Calculated properties

Task: estimate the PBEsol result for Si: the Si(001) surface with 3 Cl added and 2 Si removed, structure 942c84.
Answer: net change in energy since the start -0.28 eV

Task: estimate the PBEsol result for TiN: the TiN(001) surface with 1 O, 1 Si, 2 Ti and 2 H added, and 1 N removed, structure 86999d.
Answer: net change in energy since the start -0.28 eV

Q: What does PBEsol give for GaN: GaN with 1 Mg and 1 Zn added, and 2 Ga and 1 N removed, structure 5984bf?
A: The net change in energy since the start is -0.96 eV.

Q: What does PBEsol give for HfO2: monoclinic HfO2 with 1 Al and 1 H added, and 1 Hf and 2 O removed, structure feac23?
A: The net change in energy since the start is -0.05 eV.

Task: estimate the PBEsol result for Al2O3: the α-Al2O3(0001) surface with 2 F, 2 O and 2 H added, structure c6c3c1.
Answer: net change in energy since the start -0.52 eV

Q: What does PBEsol give for Ge: germanium with 1 As added and 2 Ge removed, in charge state +1, structure f62da9?
A: The net change in energy since the start is -0.39 eV.

Q: What does PBEsol give for Ru: the Ru(0001) surface with 1 O and 2 H added, structure bfe197?
A: The net change in energy since the start is -0.24 eV.

Q: What does PBEsol give for WSe2: monolayer WSe2 with 2 O and 1 H added, and 1 Se removed, structure a7a6bf?
A: The net change in energy since the start is 1.61 eV.

Q: What does PBEsol give for In2O3: In2O3 with 1 Ga, 1 O and 1 H added, and 1 In removed, in charge state +1, structure fe0f39?
A: The net change in energy since the start is -0.56 eV.

Q: What does PBEsol give for the defect formed by inserting 3 Cl and 1 Si into the 4H polytype of SiC (charge state +2, geometry 500890)?
A: The net change in energy since the start is 1.93 eV.

Q: What does PBEsol give for InP: InP with 2 N added, and 2 In and 1 P removed, structure 22c48e?
A: The net change in energy since the start is 0.14 eV.

Task: estimate the r²SCAN result for SiO2: α-quartz with 3 Ge and 1 O added, and 3 Si removed, in charge state −2, structure 941749.
Answer: net change in energy since the start -1.30 eV

Q: What does PBEsol give for MoS2: monolayer MoS2 with 1 Cl, 1 N and 1 H added, and 1 S removed, structure 6eef51?
A: The net change in energy since the start is -5.61 eV.